At the DFT (r2SCAN) level, CoGe2Y (Cmcm) (remark: not checked against measurements) shows a dimensionless electron–phonon coupling λel-ph of 0.403, a transport electron-phonon coupling constant λtr along a of 0.386, a transport e-ph coupling strength in the b direction, λtr,b of 0.409, a transport electron-phonon coupling constant λtr along c of 0.402 and an ωln (log-averaged phonon frequency) of 14.8 meV.